[r2SCAN meta-GGA] P substitution for Cu at the (112)[1-10] symmetric tilt GB in CuAl2 (θ phase), on the Cu site under the strongest compression, 1 solute/0.83 nm² (remark: not checked against measurements): impurity segregation energy with respect to a substitutional lattice site in bulk CuAl2 (negative if bound) = 0.39 eV